DFT-PBEsol run on Al2Pd3Hf (No. 164), substitutional In on the Pd site (In_Pd) (next to 7 Al, 1 Hf and 6 Pd), 1 out of 18 finished: substitution energy = 2.11 eV
DFT-r2SCAN run on ordered Ge0.75Si0.25 (No. 5), substitutional Ga on the Si site (Ga_Si) (next to 3 Ge and 1 Si), 1 out of 6 finished: substitution energy = 0.41 eV
vdW-DF2 run on GaNi9Sr2 (No. 65), substitutional Sn on the Ga site (Sn_Ga), 1 out of 4 (remark: doubtful: it includes the strain energy of another functional's geometry) finished: substitution energy = 0.53 eV
DFT-HSE06 run on Ca3V2O8 (C2/m), Pb substituting for Ca (site 2 of 2), 1 in 12 finished: substitution energy = 4.59 eV
DFT-HSE06 run on rock-salt ZnO (Fm-3m), Cd substituting for Zn, 1 in 16 (remark: doubtful: it includes the strain energy of another functional's geometry) finished: substitution energy = 1.23 eV
DFT-HSE06 run on TaSi2 (No. 151), substitutional Nb on the Si site (Nb_Si), 1 out of 18 (remark: doubtful: it includes the strain energy of another functional's geometry) finished: substitution energy = 2.02 eV
DFT (LDA) run on GaCr4W (No. 216), substitutional Pb on the Ga site (Pb_Ga), 1 out of 4 (remark: doubtful: it includes the strain energy of another functional's geometry) finished: substitution energy = 2.24 eV
DFT-PBEsol run on ZnPd4Ba2As3 (No. 115), substitutional Pt on the Pd site (Pt_Pd) (site 2 of 3), 1 out of 16 (remark: doubtful: the cells may differ in a second way, such as a distortion that only some of them made, so their differences needn't come from the stated change) finished: substitution energy = 0.07 eV
DFT (LDA) run on AlPd2ScSr (No. 119), substitutional Pb on the Al site (Pb_Al), 1 out of 5 (remark: doubtful: it includes the strain energy of another functional's geometry) finished: substitution energy = 0.51 eV
BLYP run on glaserite-type K1.5Na0.5MoO4 (No. 164), substitutional S on the O site (S_O) (3-fold site), 1 out of 24 (remark: doubtful: it includes the strain energy of another functional's geometry) finished: substitution energy = 2.17 eV
SOGGA11 run on ordered Ga0.5Al1.5NP (No. 8), substitutional C on the N site (C_N) (next to 3 Al and 1 Ga), 1 out of 8 finished: substitution energy = 0.99 eV
DFT-PBEsol run on delafossite InCuO2, substitutional Al on the In site (Al_In), 1 out of 7 finished: substitution energy = -3.35 eV
SevenNet-0 (machine-learned potential) run on SnGe11 (No. 115), substitutional Al on the Ge site (Al_Ge) (site 1 of 6), 1 out of 44 finished: substitution energy = -0.01 eV
MACE-MPA-0+D3(BJ) (machine-learned potential) run on Hf4SnS7Se3 (P3m1), Zr substituting for Hf (site 3 of 4), 1 in 12 finished: substitution energy = 0.19 eV
DFT-r2SCAN run on CrTi2Ge2 (P4/mbm), W substituting for Ti, 1 in 12 finished: substitution energy = 1.97 eV
DFT (LDA) run on ordered Zr0.375Ti0.625N (No. 22), substitutional P on the N site (P_N) (site 2 of 5), 1 out of 16 (remark: doubtful: it includes the strain energy of another functional's geometry) finished: substitution energy = 4.32 eV
DFT (LDA) run on SbSI (No. 12), substitutional Br on the I site (Br_I), 1 out of 12 (remark: doubtful: it includes the strain energy of another functional's geometry) finished: substitution energy = -0.22 eV
mBEEF run on V4ZnGeC2 (P-6m2), N substituting for C, 1 in 8 (remark: doubtful: it includes the strain energy of another functional's geometry) finished: substitution energy = -1.11 eV
MS-PBEl run on SnPb7S8 (No. 139), substitutional Sb on the Pb site (Sb_Pb) (site 1 of 2), 1 out of 14 (remark: doubtful: it includes the strain energy of another functional's geometry) finished: substitution energy = 1.36 eV
DFT-r2SCAN run on Pd2Ti (No. 139), substitutional Ge on the Pd site (Ge_Pd), 1 out of 18 finished: substitution energy = -0.53 eV
N12 run on Ca2Zn2Bi3 (P-1), In substituting for Bi (next to 1 Bi, 6 Ca and 1 Zn), 1 in 12 (remark: doubtful: it includes the strain energy of another functional's geometry) finished: substitution energy = 0.60 eV
PET-OMat-S (machine-learned potential) run on Ga9Cu2Y3 (No. 12), substitutional Ge on the Ga site (Ge_Ga) (6-fold site), 1 out of 18 finished: substitution energy = 0.34 eV
MACE-MPA-0+D3(BJ) (machine-learned potential) run on ScYN2 (No. 160), substitutional As on the N site (As_N) (site 8 of 8), 1 out of 24 finished: substitution energy = 3.26 eV
DFT-HSE06 run on AlCu4Ca2Ge3 (No. 21), substitutional Ag on the Cu site (Ag_Cu) (site 3 of 3), 1 out of 12 finished: substitution energy = 0.37 eV